1. the reaction Rh(EtCp)(cod)* → Rh(EtCp)* + cod* on Rh(111) precovered with 1.3 (EtCp) per nm², 1.57 nm² cell, cod: 1,5-cyclooctadiene: RPBE//rev-vdW-DF2 (remark: any barrier to entering the layer is left out; DFT didn't follow the whole path) ETS relative to the gas-phase reactant 2.57 eV
2. the reaction Ru(tmm)(CO)3* → Ru(CH2C(CH)CH2)(CO)3* + H* on Ru(10-15) precovered with 8.9 O per nm², 1.69 nm² cell, tmm: trimethylenemethane: r2SCAN+rVV10//rev-vdW-DF2 (remark: the same calculation in rev-vdW-DF2 missed its lab check on clean surfaces' barriers; the layer has a lower arrangement that the search missed; the layer rearranges into a higher form than its reference, and a lower one may exist; the search may have missed a lower arrangement of the layer; the barrier may be too low, as DFT didn't follow the whole path) ETS relative to the gas-phase reactant -2.07 eV, transition-state destabilisation relative to the clean surface, both energies referenced to the gas (positive = less stable) 2.63 eV
3. reaction Mo(CH2CHCH2)Cp(CO)2* → Mo(CH2CHCH2)Cp(CO)* + CO* on Mo(321) precovered with 1.8 (Cp) per nm², simulation cell of 1.67 nm² in the surface plane: r2SCAN+rVV10//rev-vdW-DF2 (remark: the same calculation in rev-vdW-DF2 missed its lab check on clean surfaces' barriers) ETS relative to the gas-phase reactant -5.39 eV
4. HCOOH* → COOH* + H* step on an Ir(111) slab with 2.5 Me-amd per nm² already adsorbed, 1.61 nm² cell, Me-amd: N,N'-dimethylacetamidinate: rev-vdW-DF2 (remark: this method missed its lab check on clean surfaces' barriers; any barrier to entering the layer is left out) ETS relative to the gas-phase reactant -0.16 eV